Computed values

Compound & Symmetry & System & Theory & Remark & Result \\
\hline
polar orthorhombic HfO$_{2}$ & Pca2$_{1}$ & hafnium-site tantalum next to hafnium-site aluminum, charge -1, spin 1/2, about C1 symmetry, nucleus: O with 1 Ta at 2.04 Å and 2 Hf at 2.10 to 2.15 Å, 2.04 Å from the atom with the most spin & PBEsol on HSE06 geometries & the electron may be partly the host's own & isotropic ¹⁷O hyperfine constant A$_{iso}$ 4.45 MHz; A$_{dip}$(¹⁷O) (A∥ = A$_{iso}$ + 2A_dip) -3.43 MHz; ¹⁷O C$_{Q}$ 2.33 MHz; Voronoi atomic spin population ρ 0.045 electrons \\
α-Al2O3 & R-3c & La on Al's site next to Y on Al's site, charge +1, spin 1/2, about C1 symmetry, nucleus: O with 3 Al at 1.87 to 1.97 Å, 1 O at 2.12 Å and 1 Y at 2.51 Å, with the most spin & r2SCAN on HSE06 geometries & in a test radical the isotropic part was over 25% off the all-electron value & isotropic ¹⁷O hyperfine constant A$_{iso}$ -76.4 MHz; A$_{dip}$(¹⁷O) (A∥ = A$_{iso}$ + 2A_dip) -68.9 MHz \\